Calculated properties

Calculations on rhombohedral Li2ZrTeO6 in R3 (300 K) with r2SCAN yield a Λ_median of heat-carrying phonons of 30 nm, a median phonon group velocity (heat-carrying modes) of 4.1 km s⁻¹ and a κ-weighted median phonon relaxation time of 6.2 ps.

With r2SCAN, we obtain for monoclinic BeSnAsP in Cc (600 K) a Λ_median of heat-carrying phonons of 180 nm, a median phonon group velocity (heat-carrying modes) of 2.7 km s⁻¹ and a κ-weighted median phonon relaxation time of 56 ps.

With r2SCAN, we obtain for Ca6CoN5 in P63/mcm (at 300 K) a Λ_median of heat-carrying phonons of 16 nm, a median phonon group velocity (heat-carrying modes) of 3.7 km s⁻¹ and a κ-weighted median phonon relaxation time of 4.0 ps.

With r2SCAN, we obtain for trigonal SrMg2S3 in P-3m1 (300 K) a Λ_median of heat-carrying phonons of 9.9 nm, a median phonon group velocity (heat-carrying modes) of 2.7 km s⁻¹ and a κ-weighted median phonon relaxation time of 4.5 ps.